Task: estimate the HSE06 result for spinel zinc gallate (uniaxial [001] strain of +1.6%, laterally clamped) (remark: doubtful).
Answer: hole effective mass mh* harmonically averaged over directions 1.488 m_0

Task: estimate the r2SCAN+D3(BJ) result for Au2GeSe3 (Cmc21) ((100) biaxial strain, ε = +0.75%).
Answer: hole effective mass mh* harmonically averaged over directions 0.747 m_0, E_strained − E_unstrained 0.375 meV per atom and average in-plane stress (σxx + σyy)/2 (tensile > 0) 0.327 GPa